Computed values

Cu6 Ni1 Pt1 (C2/m), neutral Pt on the Cu site (next to 8 Cu, 3 Ni and 1 Pt), 32-atom host supercell, chemical potentials taken from the elemental phases
functional: DFT (r2SCAN)
formation energy: -0.29 eV

WMo3S2Se6 (Pm), neutral Se vacancy (site 2 of 6), 24-atom cell, from the pure elements
functional: optB88-vdW
remark: doubtful: it includes the strain energy of another functional's geometry
formation energy: 2.63 eV

ordered GaTe₀.₁₂₅Se₀.₆₂₅S₀.₂₅ (P3m1), neutral S on the Ga site (site 7 of 8), 48-atom host supercell, chemical potentials taken from the elemental phases
functional: rVV10
formation energy: 2.19 eV

Al2 Co3 Hf1 (P3̄m1), neutral Hf on the Al site (next to 3 Al, 8 Co and 3 Hf), 36-atom host supercell, chemical potentials taken from the elemental phases
functional: BEEF-vdW
remark: doubtful: it includes the strain energy of another functional's geometry
formation energy: 0.93 eV

Y8CoIn3 (P63mc), neutral Y interstitial, 24-atom cell, from the pure elements
functional: hybrid DFT (HSE06)
remark: doubtful: it includes the strain energy of another functional's geometry
formation energy: 3.69 eV

NaAcFeH6 (P3m1), neutral H vacancy (site 2 of 2), 27-atom cell, from the pure elements
functional: DFT (PBEsol)
formation energy: 1.48 eV

Y3Rh2AuZn3 (P31m), neutral Rh vacancy, 27-atom cell, from the pure elements
functional: DFT (LDA)
remark: doubtful: it includes the strain energy of another functional's geometry
formation energy: 2.01 eV

Ba1 Cu1 Ga4 Pt2 (R3̄m), neutral vacancy on the Ba sublattice, 32-atom host supercell, chemical potentials taken from the elemental phases
functional: DFT (PBEsol)
formation energy: 2.56 eV

Al3 As2 Ga3 Sb4 (Pmm2), neutral Ga on the Sb site (site 1 of 3), 24-atom host supercell, chemical potentials taken from the elemental phases
functional: hybrid DFT (HSE06)
remark: doubtful: it includes the strain energy of another functional's geometry
formation energy: 2.09 eV

Cd1 Sb2 (I4₁22), neutral Sb on the Cd site, Cd-rich case, periodic cell with 24 atoms
functional: PET-MAD-S 1.6 (machine-learned potential)
formation energy: 1.25 eV

BaTl2Cr2O8 (R-3m), neutral O vacancy (2-fold site), 26-atom cell, from the pure elements
functional: r²SCAN+rVV10
formation energy: 4.10 eV

C5 Ti4 Zr2 (R3̄m), neutral Ti on the Zr site, 33-atom host supercell, chemical potentials taken from the elemental phases
functional: PET-OMat-S (machine-learned potential)
formation energy: 0.69 eV

ordered Cd₀.₄Hg₀.₄Zn₀.₂S (Cm), neutral vacancy on the Cd sublattice (site 1 of 2), 50-atom host supercell, chemical potentials taken from the elemental phases
functional: r²SCAN+SOC
remark: doubtful: it includes the strain energy of another functional's geometry
formation energy: 3.99 eV

La1 Mo2 O8 Rb1 (P4/nnc), neutral vacancy on the O sublattice, 24-atom host supercell, chemical potentials taken from the elemental phases
functional: hybrid DFT (HSE06)
formation energy: 4.83 eV

Ni1 Pt1 Sb4 (P2/m), neutral Pt on the Sb site (next to 2 Ni, 1 Pt and 1 Sb), 24-atom host supercell, chemical potentials taken from the elemental phases
functional: DFT (PBEsol)
formation energy: 1.33 eV

Ga2 Ni1 Rh4 Y1 (P4/mmm), neutral Rh on the Ni site, 32-atom host supercell, chemical potentials taken from the elemental phases
functional: DFT (PBEsol)
formation energy: 0.61 eV

GaAl7N8 (Amm2), neutral Ga vacancy, 64-atom cell, from the pure elements
functional: hybrid DFT (HSE06)
remark: doubtful: it includes the strain energy of another functional's geometry
formation energy: 7.63 eV

AgSn5 (Fmmm), neutral Sn vacancy (10-fold site), 24-atom cell, Ag-rich
functional: DFT (r2SCAN)
remark: doubtful: it relaxed to a cell whose proportions differ from the given one's by over 8%
formation energy: 0.62 eV

Al3 Ni2 U1 (Cmmm), neutral vacancy on the Al sublattice (site 1 of 2), 36-atom host supercell, chemical potentials taken from the elemental phases
functional: BEEF-vdW
remark: doubtful: it includes the strain energy of another functional's geometry
formation energy: 2.33 eV

Hf2 Pt1 S4 Se2 (P3m1), neutral vacancy on the S sublattice (site 4 of 4), 36-atom host supercell, chemical potentials taken from the elemental phases
functional: PET-OMat-S+D3(BJ) (machine-learned potential)
formation energy: 4.21 eV

B2 Mn2 Y1 (I4/mmm), neutral Y on the Mn site, 25-atom host supercell, chemical potentials taken from the elemental phases
functional: DFT (r2SCAN)
formation energy: 4.13 eV

Al3 Sb3 Ti10 (P6̄2m), neutral Sb on the Al site, 32-atom host supercell, chemical potentials taken from the elemental phases
functional: r²SCAN+SOC
formation energy: -0.57 eV

Sc4TeSe3 (Pmmm), neutral Se-on-Te antisite, 32-atom cell, from the pure elements
functional: hybrid DFT (HSE06)
remark: doubtful: it includes the strain energy of another functional's geometry
formation energy: -1.08 eV

As3 Au1 Ni4 Y2 (P4̄m2), neutral vacancy on the Y sublattice, 30-atom host supercell, chemical potentials taken from the elemental phases
functional: BEEF-vdW
remark: doubtful: it includes the strain energy of another functional's geometry
formation energy: 3.73 eV